Simulation summary

As2Se3, freestanding sheet, uniaxial Δa/a0 = -0.8%, with a the shortest lattice vector
functional: PET-MAD-S 1.6 (machine-learned potential)
remark: doubtful: it relaxed to a cell whose proportions differ from the given one's by over 8%
lowest zone-center optical phonon frequency (negative if imaginary): 22.67 cm^-1

InGaS3 in R3c, under biaxial strain of +3% in the (0001) plane
functional: SevenNet-l3i5+D3(BJ) (machine-learned potential)
lowest zone-center optical phonon frequency (negative if imaginary): 44.07 cm^-1

wurtzite BN, under biaxial strain of -2% in the (10-10) plane
functional: DFT-PBEsol
lowest zone-center optical phonon frequency (negative if imaginary): 468.3 cm^-1

Al6P5N in P31m
functional: PET-OMAD-S (machine-learned potential)
lowest zone-center optical phonon frequency (negative if imaginary): 92.57 cm^-1

Cd2SSe in R3m
functional: DFT-PBEsol
lowest zone-center optical phonon frequency (negative if imaginary): 36.48 cm^-1

ZrIr2 in Fd-3m
functional: PET-OMAD-S (machine-learned potential)
lowest zone-center optical phonon frequency (negative if imaginary): -89.95 cm^-1

ordered InSe0.5S0.5 in P3m1, under 3 GPa
functional: PBE+D3(BJ)
lowest zone-center optical phonon frequency (negative if imaginary): 30.78 cm^-1

CaSe2 in I4/mmm, [001] axis strained uniaxially by +3%
functional: PET-MAD-S 1.6+D3(BJ) (machine-learned potential)
lowest zone-center optical phonon frequency (negative if imaginary): 33.15 cm^-1